Computed values

Compound & Symmetry & Theory & Result \\
\hline
Lu2Al3C3N & P63/mmc & r2SCAN & ρ_calc 7.18 g/cm3; ΔE vs. competing phases 1 meV per atom; cohesive energy 6.05 eV/atom \\
AuSi3Sr2 & Fmmm, #69 & r2SCAN & ρ_calc 5.36 g/cm3; ΔE vs. competing phases -79 meV per atom; cohesive energy 4.19 eV/atom; density of states at the Fermi level 0.11 per eV per atom \\